With DFT-r2SCAN, we obtain for a Zn atom (bonded to 4 O; 3.73 Å from the defect) at interstitial H (charge -1; as a hydroxyl; nearest metals Zn at 2.2 Å, In at 2.4 Å, In at 2.6 Å, Zn at 2.7 Å and Zn at 2.8 Å) in amorphous mixed oxide of indium, gallium and zinc in the atomic proportions 2:1:3 (remark: not checked against measurements; a learned potential made the glass; it may ionize in a larger cell; metals trap two of the electrons, and in HSE06 such forms are almost never as stable as charge +1; without the cell's charged background, about 0.2 eV higher per unit of positive charge; with the core hole its sign may differ) an initial-state Zn 1s binding energy relative to the average for zinc in the defect-free film of 0.14 eV and a Zn 1s binding energy shift in the initial-state approximation, relative to the same atom without the defect of -0.06 eV.
With DFT-r2SCAN, we obtain for a Zn atom (neighbours O at 1.94, 1.98, 1.98 and 2.01 Å; nearest metal In at 2.95 Å) in a-InZnO (In:Zn = 2:1) (undefected host, quenched structure no. 6) (remark: not checked against measurements; a learned potential made the glass) an initial-state Zn 1s binding energy relative to the average for zinc in the defect-free film of 0.06 eV.